Simulation summary

With scalar-relativistic CCSD(T), we obtain for a single gas-phase pair of neutral Mg and Sr atoms (for the lowest-energy unrestricted determinant found) (remark: unlike r2SCAN's) a 2M_S at R = 0.7 Å of 2, a 2M_S at R = 0.8 Å of 2, a 2M_S at R = 0.9 Å of 2, a 2M_S at R = 1 Å of 2, a 2M_S at R = 2.6 Å of 0.00 and a 2M_S at R = 2.8 Å of 0.00.
With scalar-relativistic LDA, we obtain for an isolated pair of neutral Cr and In atoms (lowest electronic state found, spin-unrestricted) (remark: unlike r2SCAN's) a 2M_S at R = 0.3 Å of 1, a 2M_S at R = 0.5 Å of 1, a 2M_S at R = 0.6 Å of 1, a 2M_S at R = 1 Å of 1, a 2M_S at R = 1.2 Å of 3 and a 2M_S at R = 1.6 Å of 3.
With scalar-relativistic ωB97M-V, we obtain for an isolated pair of neutral As and Re atoms (lowest electronic state found, spin-unrestricted) (remark: unlike r2SCAN's) a 2M_S at R = 1.4 Å of 2, a 2M_S at R = 1.5 Å of 2, a 2M_S at R = 1.6 Å of 2 and a 2M_S at R = 1.8 Å of 2.
Calculations on a single gas-phase pair of neutral Pd and Sb atoms (for the lowest-energy unrestricted determinant found) with scalar-relativistic r²SCAN yield a 2M_S at R = 0.35 Å of 3, a 2M_S at R = 0.4 Å of 3, a 2M_S at R = 0.45 Å of 1, a 2M_S at R = 0.6 Å of 1, a 2M_S at R = 0.8 Å of 1 and a 2M_S at R = 0.9 Å of 1.
Calculations on a single gas-phase pair of neutral Cr and Ba atoms (for the lowest-energy unrestricted determinant found) with scalar-relativistic PBE0 (remark: unlike r2SCAN's) yield a 2M_S at R = 1.3 Å of 2, a 2M_S at R = 1.4 Å of 2, a 2M_S at R = 1.5 Å of 2, a 2M_S at R = 1.6 Å of 2 and a 2M_S at R = 2.6 Å of 6.
With scalar-relativistic r²SCAN, we obtain for a single gas-phase pair of neutral Co and Sb atoms (for the lowest-energy unrestricted determinant found) a 2M_S at R = 1.3 Å of 2, a 2M_S at R = 1.4 Å of 2, a 2M_S at R = 1.5 Å of 0.00, a 2M_S at R = 1.6 Å of 2 and a 2M_S at R = 2.2 Å of 4.
With scalar-relativistic CCSD(T), we obtain for a single gas-phase pair of neutral Mo and Os atoms (for the lowest-energy unrestricted determinant found) (remark: unlike r2SCAN's) a 2M_S at R = 0.6 Å of 2 and a 2M_S at R = 1.2 Å of 2.
Calculations on an isolated pair of neutral Kr and Te atoms (lowest electronic state found, spin-unrestricted) with scalar-relativistic r²SCAN yield a 2M_S at R = 3.5 Å of 2 and a 2M_S at R = 3.75 Å of 2.
Calculations on a single gas-phase pair of neutral Ti and Zn atoms (for the lowest-energy unrestricted determinant found) with scalar-relativistic MP2 (remark: unlike r2SCAN's) yield a 2M_S at R = 1.4 Å of 0.00 and a 2M_S at R = 1.5 Å of 0.00.
With scalar-relativistic r²SCAN, we obtain for a single gas-phase pair of neutral Li and Ta atoms (for the lowest-energy unrestricted determinant found) a 2M_S at R = 0.125 Å of 4, a 2M_S at R = 0.15 Å of 4, a 2M_S at R = 0.2 Å of 4, a 2M_S at R = 0.25 Å of 4, a 2M_S at R = 0.3 Å of 4 and a 2M_S at R = 0.35 Å of 4.
Calculations on a single gas-phase pair of neutral As and Sn atoms (for the lowest-energy unrestricted determinant found) with scalar-relativistic ωB97M-V (remark: unlike r2SCAN's) yield a 2M_S at R = 0.4 Å of 3, a 2M_S at R = 0.5 Å of 1 and a 2M_S at R = 0.6 Å of 1.
With scalar-relativistic r²SCAN, we obtain for an isolated pair of neutral Kr and Zr atoms (lowest electronic state found, spin-unrestricted) (remark: spin-contaminated, so the true ground state's may differ) a 2M_S at R = 1.3 Å of 0.00, a 2M_S at R = 1.4 Å of 0.00, a 2M_S at R = 1.5 Å of 0.00, a 2M_S at R = 1.6 Å of 0.00, a 2M_S at R = 1.8 Å of 2 and a 2M_S at R = 2 Å of 2.
With scalar-relativistic CCSD(T), we obtain for a single gas-phase pair of neutral Kr and Ba atoms (for the lowest-energy unrestricted determinant found) (remark: unlike r2SCAN's) a 2M_S at R = 1.3 Å of 2, a 2M_S at R = 1.5 Å of 0.00 and a 2M_S at R = 1.6 Å of 0.00.
With scalar-relativistic r²SCAN, we obtain for a single gas-phase pair of neutral As and Br atoms (for the lowest-energy unrestricted determinant found) a 2M_S at R = 1.2 Å of 2, a 2M_S at R = 1.3 Å of 2, a 2M_S at R = 1.4 Å of 2, a 2M_S at R = 1.5 Å of 2, a 2M_S at R = 1.6 Å of 2 and a 2M_S at R = 1.8 Å of 2.
With scalar-relativistic LDA, we obtain for a single gas-phase pair of neutral Cl and K atoms (for the lowest-energy unrestricted determinant found) (remark: unlike r2SCAN's) a 2M_S at R = 0.7 Å of 2 and a 2M_S at R = 1 Å of 0.00.
Calculations on a single gas-phase pair of neutral Cs and Lu atoms (for the lowest-energy unrestricted determinant found) with scalar-relativistic LDA (remark: unlike r2SCAN's) yield a 2M_S at R = 0.45 Å of 2, a 2M_S at R = 0.5 Å of 2, a 2M_S at R = 1.4 Å of 2, a 2M_S at R = 1.5 Å of 2 and a 2M_S at R = 1.6 Å of 2.